monoclinic Ni2Se2TeV [P2_1/m, #11]; r2SCAN+rVV10; unsigned on-site spin magnetic moment (V, w/ SOC) 1.02 μ_B
Sc6PdBi2 [P-62m]; r2SCAN; Sc 3d PDOS at EF (states/eV/Sc atom) 0.89; Pd 4d PDOS at EF (states/eV/Pd atom) 0.12; Bi 6s PDOS at EF (states/eV/Bi atom) 0.010; Bi 6p PDOS at EF (states/eV/Bi atom) 0.060
tetragonal MoNpO6Sc [P4_2nm, #102]; r2SCAN; in-plane (ab) hole effective mass 28 m_e; hole effective mass along [001] 16 m_e
C6H5NO7PbS [P-1]; r2SCAN+rVV10 shifted to the HSE06 gap; n (λ = 589 nm, E at 35° to b) 1.67; refractive index for 589 nm light polarised at an angle of 45° to the a-axis 1.98; n(589 nm) at 19° from c 2.52
orthorhombic AlPd5Sc2 [Pbam, #55]; r2SCAN; mean Bader basin volume V_Bader of Sc 9.8 Å^3; mean Bader basin volume V_Bader of Pd 19.8 Å^3; mean Bader basin volume V_Bader of Al 7.7 Å^3
Ag3F4 [I4/mmm]; r2SCAN; optical absorption per unit volume of a small spherical particle in water between 400 and 700 nm 2.0 μm²/μm³; optical absorption per unit volume of a small spherical particle in water between 700 and 1350 nm 34 μm²/μm³
monoclinic LaNa2NpS4 [P2/m, #10]; r2SCAN; mean Bader basin volume V_Bader of Na 9.7 Å^3; mean Bader basin volume V_Bader of La 21.0 Å^3; mean Bader basin volume V_Bader of Np 21.2 Å^3; mean Bader basin volume V_Bader of S 34.3 Å^3
monoclinic C6H4BrN3O4 [P2_1/c, #14]; r2SCAN+rVV10; Vzz(Br) 78.8 ×10²¹ V/m²; EFG asymmetry parameter η at the Br site 0.07; modulus of the bromine nuclear quadrupole coupling e²Qq/h 588 MHz; highest zero-field quadrupole resonance frequency of the Br nuclei 294 MHz